Simulation summary

* Sn in place of one Co atom 0.1 Å below the Co/Si-terminated CoSi(100) surface, Sn relaxes off the site: rev-vdW-DF2 (remark: metastable, as the impurity lies lower away from the site) height of Sn above the clean surface's top atoms 1.10 Å, displacement of Sn from the lattice site 1.20 Å, distance from Sn to the nearest Si 2.69 Å, distance from Sn to the nearest Co 3.00 Å, Bader charge of Sn 0.36 e, largest displacement of a host atom 0.17 Å
* monoclinic HfO2 (space group P21/c), Zr on Hf's site next to a vacancy of O, on the O site with 4 Hf neighbours at a mean 2.20 Å, net spin 1 μB at charge +1 and 0 μB at charge 0, in a metastable form at charge +1: HISS (remark: such barriers missed their lab check, and real ones can be far lower) classical capture barrier from the configuration-coordinate curves (electron capture at charge +1) 0.41 eV, Marcus capture barrier (electron capture at charge +1) 0.38 eV
* substrate-free cubic CeO2 film (Fm-3m fluorite phase, (110) orientation, 12 cation layers), bare: r²SCAN+rVV10 (remark: not checked against measurements) mean bond length of O bound to 3 cations (at the surface) 2.31 Å, mean Bader charge of O bound to 3 cations (at the surface) -1.16 e
* fluorinated wurtzite ZnO(10-10), with 11.9 F per nm², ligand transfer F* + AlH(CH3)2 → H* + AlF(CH3)2, which hands H to a top Zn atom (originally bonded to 4 F and 1 O), 1.34 nm² cell: transition-state theory on r²SCAN+rVV10 (remark: this method missed its lab check on barriers; a lower path may exist; the products lie above the transition state; the surface is metastable, as it has a lower form) log10 of the rate constant of crossing the barrier in s⁻¹ (from the adsorbed state, 150 °C) 7.6, log10 of the rate constant of crossing the barrier in s⁻¹ (from the adsorbed state, 250 °C) 8.7, log10 of the rate constant of crossing the barrier in s⁻¹ (from the adsorbed state, 350 °C) 9.5